monoclinic Ba2LaNbO6 in C2/m, neutral oxygen vacancy defect (Vac(O)) (3-fold site), 30-atom host supercell, chemical potentials taken from the elemental phases; DFT (PBE); formation energy 6.14 eV
CaPd2As2, thin (100)-oriented layer, ≈9-Å-thick layer with the outermost As substituted by Ge, indices in the ordered crystal's lattice basis; DFT (PBEsol); work function 4.15 eV